Calculated properties

Hf₃PbB₅ [P6̄m2, no. 187] by r2SCAN meta-GGA -> net magnetic moment μ 0.00 Bohr magnetons per atom
Mo₂SiSe₄S₂ [Pc, no. 7] by r2SCAN meta-GGA -> net magnetic moment μ 0.00 Bohr magnetons per atom
In₃BO₃ [P6₃/m, no. 176] by r2SCAN meta-GGA -> net magnetic moment μ 0.00 Bohr magnetons per atom
Zr₂RhB₆ [Pbam, no. 55] by r2SCAN meta-GGA -> net magnetic moment μ 0.00 Bohr magnetons per atom
Mg₄N₂S [Fd3̄m, no. 227] by r2SCAN+rVV10 -> net magnetic moment μ 0.00 Bohr magnetons per atom
BiInS₃ [P2₁/m, no. 11] by r2SCAN+rVV10 -> net magnetic moment μ 0.00 Bohr magnetons per atom
Ti₂AlB₂ [Cmmm, no. 65] by r2SCAN meta-GGA -> net magnetic moment μ 0.00 Bohr magnetons per atom
Ba₂CuRuO₆ [P6₃/mmc, no. 194] by r2SCAN meta-GGA -> net magnetic moment μ 0.00 Bohr magnetons per atom